Formula	Symmetry	Case	Functional	Total energy per atom referenced to zero strain [meV atom⁻¹]	Average of the two in-plane principal stresses (tension taken as positive) [GPa]
3R-MoS2	R3m	(0001) biaxial strain, ε = -3%	PBE+D3(BJ)	29.65	-9.427